NiPd<sub>2</sub>Co<sub>2</sub>Fe<sub>5</sub> (space group P4/mmm, tetragonal), Mn<sub>Fe</sub> defect (next to 4 Co, 4 Fe and 4 Pd), dopant: Mn, 20% by DFT-r2SCAN => cell parameter a 2.760 angstrom, cell parameter along the c axis 16.43 angstrom, average distance from the dopant site to its 12 nearest neighbors 2.657 angstrom, change in average atomic volume 1.329 %
CuHg2InS4 (space group Pmn21), Ni substituting for Cu, 1 in 4 by DFT-r2SCAN => cell parameter a 8.042 angstrom, cell parameter along the b axis 7.016 angstrom, cell parameter along the c axis 6.668 angstrom, average distance from the dopant site to its 4 nearest neighbors 2.270 angstrom, change in average atomic volume -0.077 %